Sr4Ca3Sn3N2 (Cmmm) by DFT-r2SCAN => CIELAB lightness 69, CIELAB a* -3, b* value -1, CIELAB chroma C* 3